Simulation summary

According to vdW-DF-cx, B2 AlIr (at a pressure of 8 GPa) has a mean atomic volume of 13.2 A^3/atom. According to GGA-PBEsol, In2Cu3Ge (Amm2, no. 38) has a mean atomic volume of 16.2 A^3/atom. According to SevenNet-l3i5 (machine-learned potential), NbNi7 (P-6m2) has a C44 of 57.41 GPa, a VRH Poisson's ratio of 0.364, an isotropic aggregate VP of 5.684 km s⁻¹, a transverse wave speed cT in a polycrystalline solid of 2.625 km s⁻¹ and a ΘD (elastic) of 389.9 K. At the revTPSS level, SrHfS3 (R-3) shows an E_f of -1.84 eV per atom. At the GGA-PBEsol level, Ruddlesden–Popper Ta2SrK2O7 ([110] axis strained uniaxially by -2%) shows a conduction-band effective mass of 0.42 m_0. At the PET-OMAD-S (machine-learned potential) level, Ga4CdP4S (R3m, no. 160) shows an arithmetic mean of the Voigt and Reuss shear moduli of 38.33 GPa, a modulus of elasticity (Hill average) of 98.14 GPa, a C11 of 131.1 GPa, a C12 of 47.22 GPa, a C13 of 40.59 GPa and a C33 of 151.0 GPa. At the r2SCAN+D3(BJ) level, C10H4Bi2S2 (P2_1/c, no. 14) shows an E_f of 0.36 eV per atom. According to HSE06, Al2NiMn (P4/mmm, no. 123) has a density of states N(E) averaged over approximately EF ± 0.2 eV of 0.276 states/eV per atom, a degree of spin polarisation around EF of -19.42 % and a largest single-site spin moment (m_max) of 3.826 μ_B.